Computed values

Calculations on the (101̄0) face of Ru₃CuAl₂ [P3̄m1] (7.3-Å-thick slab) with PBEsol yield a work function of 4.74 eV.